Computed values

NbRu₆Si₅ (Cmmm, orthorhombic); mBEEF; density of states within about 0.4 eV of the Fermi level 0.485 states/eV per atom
Sc₂ZrNiCu₂Al₃ (Amm2, orthorhombic), biaxially strained by +0.75% in the (100) plane; r2SCAN; lattice constant a 3.510 Å; lattice constant b 12.07 Å; lattice constant c 6.911 Å; density 5.079 g/cm³; mean distance to the nearest neighbour 2.591 Å; shortest distance from Sc to its first shell of neighbours 2.734 Å